Computed values

Task: estimate the ωB97M-V/SMD//B3LYP-D4 result for the fourth intermediate in the aqueous cleavage of the Si-O bond of SiF3-OSi(OH)3 (a cluster model of SiO2) by F⁻ (6 further explicit waters, etchant at 1 mol/L, associative path; at this point: adduct).
Answer: Wiberg bond index of the Si–O bond to the leaving group 0.35, central Si atomic charge (IAO) 1.97 e and IAO charge on the leaving O -0.85 e